Computed values

formula; space group; system; method; remark; result
GaAl2Sb3; P3m1; (11-20) surface, 6.5 Å film; SCAN; -; electron affinity 4.82 eV
ordered Hf0.5Zr0.5 (11-20) surface; P-6m2, No. 187; film 4.8 angstroms in thickness; DFT-PBE; doubtful: it includes the strain energy of another functional's geometry; surface energy 1.70 J/m2
InGaS3; R3c; -; PBE+D3(BJ); -; mean electron effective mass 0.07 m_e
GaAlNAs; P3m1, No. 156; C substituting for As, with 11.1% carbon; DFT-PBEsol; -; density of states within about 0.4 eV of the Fermi level 0.133 states/eV per atom
CoCdAs; P4/nmm, No. 129; neutral As monovacancy, 24-atom cell, μ_i = μ_i(pure element); MACE-MPA-0 (machine-learned potential); -; formation energy 1.26 eV
SbVSe4; -; 2D form; DFT-PBE; -; net magnetic moment 0.12 μB/atom
WIrO4 (010) surface; Cmmm, No. 65; film 10.0 angstroms in thickness; DFT-PBE; -; work function 4.72 eV
TiSn3S4TeSe3; Cm, No. 8; -; PET-OMAD-S (machine-learned potential); -; bulk modulus 37 GPa